reaction Mo(CH2CHCH2)Cp(CO)2* → MoCp(CO)2* + CH2CHCH2* on Mo(321) precovered with 1.8 (Cp) per nm², slab cell with a surface area of 1.67 nm² by harmonic transition-state theory on RPBE//rev-vdW-DF2 (remark: an adsorbate's ring lies on the surface, and has nearly left its metal; it may split as it lands; the barrier may be far too high, as the path may not begin at the reactant's lowest pose; DFT didn't follow the whole path; may be too fast, as any rise to the separated fragments isn't counted) → log10 of the rate constant of the forward reaction in s⁻¹ at 200 °C 8.6, log10 of the rate constant of the forward reaction in s⁻¹ at 300 °C 9.6, log10 of the rate constant of the forward reaction in s⁻¹ at 400 °C 10.3
β-Si3N4(0001) with 6.0 NH2 and 6.0 NH per nm², band of the N-H stretch of weakly hydrogen-bonded NH bonded to two Si (3 modes per cell) at the reacting site before the step N-H* + HfI4 → N-HfI3* + HI, 1.5 nm² cell by rev-vdW-DF2 (remark: not checked against measurements) → IR band intensity per simulation cell (electric field along the surface normal) 38 km/mol
pristine (111) facet of Ni, ordered monolayer of the sulfonic acid C4H10O3S (R-SO3H → RSO3* + ½ H2, R = butyl), molecules packed at 3.21 per nm², 1 to a cell by rev-vdW-DF2 → no. of gauche bonds in tails 0 per cell, mean molecule–substrate bond count 2 per molecule, average adsorbate–substrate bond length d(O–Ni) 1.96 Å
fluorinated (1̄11)-oriented surface of monoclinic-phase HfO₂ with fluorine at 18.3 atoms per square nanometre, recoil ejection of HfF from the surface, outward-normal kick to the whole HfF group, 3 Hf-O and 4 Hf-F bonds to the surface, Hf 1.78 Å below the highest atom, 1.31 nm² cell, 0 K by RPBE on r2SCAN geometries (remark: not checked against measurements) → frozen-fragment dissociation energy for loss of neutral HfF 17.59 eV
amorphous oxide of Ga and Zn in the atomic ratio 1:1, O atom (neighbours Ga at 1.84 Å (which has 4 O), Ga at 1.92 Å (5 O), Zn at 1.97 Å (4 O)), quenched, defect-free, sample ID 6, 1 eV broadening applied, energy calibrant: measured ZnO peak by r2SCAN with half a core hole (remark: not checked against measurements; a learned potential made the glass) → maximum cross-section σ_max of the 1st of 3 O K-edge absorption peaks 1.19 Mb, O K-edge XAS intensity at the top of peak 2 of 3 (as a cross section) 1.21 Mb, O K-edge absorption cross section at the 3rd of 3 peaks 0.54 Mb
NbSi₂ (niobium silicide) in P6₂22, #180, Mn substituting for Nb by PBEsol on r2SCAN geometries (remark: not checked against measurements) → heat of solution of manganese (references: bulk Mn and bulk Nb) 1.49 eV
bare tetragonal SrTiO3(001), SrO-ended, ordered monolayer of the thiol C4H10S (R-SH → RS* + H*, R = butyl, H* on a surface anion), molecules packed at 4.95 per nm², 3 to a cell by rev-vdW-DF2 (remark: this kind of calculation missed its lab check; such changes were mostly too negative; protons moved, so the layer isn't quite the equation's product) → work function change upon coating (vacuum level shift, no band bending) 1.92 eV
IrSi (iridium silicide) in Pnma, #62, free-standing (100) slab, 1.94 nm thick,, 21 atomic layers thick, Si surface and Ir subsurface layers 1.00 Å apart on each side before relaxation, [010] transport at 300 K, resolved by projection onto atom-centered spheres by r²SCAN → relative contribution of atomic layer 1 from the top (silicon) to the ballistic conductance 0.9 %, relative contribution of atomic layer 2 from the top (iridium) to the ballistic conductance 13.9 %, relative contribution of atomic layer 3 from the top (silicon) to the ballistic conductance 0.6 %, relative contribution of atomic layer 4 from the top (silicon) to the ballistic conductance 0.6 %, relative contribution of atomic layer 5 from the top (iridium) to the ballistic conductance 12.4 %, relative contribution of atomic layer 6 from the top (silicon) to the ballistic conductance 0.5 %
the aqueous equilibrium [Ge(H2O)4]²⁺ + C3H2O4²⁻ ⇌ [Ge(C3H2O4)(H2O)] + 3 H2O, ligand, in any protonation state: malonate by r2SCAN-D4/SMD//B3LYP-D4 with no outer waters (remark: the same calculation in ωB97M-V/SMD missed its lab check; the method's mean absolute error on like measurements is 10.1 log units) → decadic logarithm of the complexation constant at 25 °C 28.8
breaking of the Ta-O bond in a cluster model of Ta₂O₅, TaO(OH)₂-OTaO(OH)₂, on reaction with H₂SO₄ in the aqueous phase, pathway with the new ligand coordinating to the metal first, 3 additional explicit waters, preformed etchant complex at 1 mol/L by ωB97M-V/C-PCM//B3LYP-D4 (remark: this method missed its lab check; the change with temperature is unreliable; the metal has fewer neighbors than in many solids, so may react far more easily than its film; the metal may hold too few waters; ωB97M-V's barriers on metals are below measured ones; forms with a further bridge, which can be much lower, were left out) → log10 of the per-bond transition state theory rate in s⁻¹ at 80 °C with 1 M preformed etchant complex 0.8
pristine Ir(111) slab, band of the bend of IrH bonded to 9 Ir (the lower in wavenumber of 2 such; one mode per cell) at the reacting site after the step H2O → OH* + H* (H2O dissociates at a bond to H), 1.0 nm² per periodic cell by GGA-PBEsol (remark: such values missed their lab check in r2SCAN+rVV10; the product may have lower forms) → harmonic vibrational frequency 365 cm⁻¹
a-In–Ga–Zn–O with cation ratio In:Ga:Zn = 3:1:1, In atom (bonded to 5 O; to 6 O without the defect; 2.28 Å from the defect) at an O vacancy with one H 2.8 Å away (charge -1; as H on metal; the missing O was bonded to 3 In; the metals nearest to the vacant site are In at 1.6 Å, In at 1.8 Å, In at 2.3 Å, In at 3.2 Å and Ga at 3.6 Å) by LAK on r2SCAN geometries (remark: such values missed their lab check, which had only other elements; a learned potential made the glass; it may ionize in a larger cell; metals trap two of the electrons, and in HSE06 such forms are almost never as stable as charge +1) → ¹¹⁵In C_Q -365 MHz
a-In–Ga–Zn–O with cation ratio In:Ga:Zn = 5:1:6, Zn atom (bonded to 4 O at 1.94 to 2.15 Å), pristine, quenched model 5 by HSE06 on r2SCAN geometries (remark: such values missed their lab check; a learned potential made the glass) → ⁶⁷Zn quadrupolar coupling constant C_Q 21.8 MHz
vacant O site in amorphous In–W–Zn oxide (In:W:Zn = 3:1:2), averaged over sites, EF = CBM, ½O₂ reference by r²SCAN (remark: a learned potential made the glass; not checked against measurements; single trapped electrons weren't searched, and may be lower in hybrids; some of its traps are shallow in r2SCAN, and may ionise in a larger cell; at some sites another trap is over 1 eV lower) → formation energy in charge state 0 3.61 eV
SiCl₄(a) → SiCl₃(a) + Cl(a) on the Rh(100) facet by harmonic transition-state theory on optB88-vdW//rev-vdW-DF2 (remark: the same calculation in rev-vdW-DF2 missed its lab check on barriers; the saddle is mainly another motion than the bond's breaking; further bonds break past the saddle) → log10 of the rate constant of the forward reaction in s⁻¹ at 200 °C 10.9, log10 of the rate constant of the forward reaction in s⁻¹ at 300 °C 11.2, log10 of the rate constant of the forward reaction in s⁻¹ at 400 °C 11.3, log10 of the reverse rate coefficient in s⁻¹ per surface site at 300 °C, for unit coverages of the reacting species -6.6, log10 of the reactive sticking coefficient at 300 °C 0.0
hydrogen-terminated silicon (111) with one hydrogen atom on each outermost silicon atom, surface Si atom (bonded to 3 Si, and to Si of the adsorbate; level with the adsorbate-free surface's top heavy atom) beside reacted SiH2 (turned into SiH3 (with H from the slab, on Si)), adsorbate coverage of 0.87 per nm² by PBEsol ΔSCF on r2SCAN+rVV10 geometries (remark: its lab check passed, but had no case like this; other products may be lower) → binding energy Eb of the silicon 2p3/2 level with respect to the vacuum level of the surface without adsorbates (calibrated to one measured line) 104.15 eV, Si 2p3/2 relative binding energy (substrate line set to zero) 0.03 eV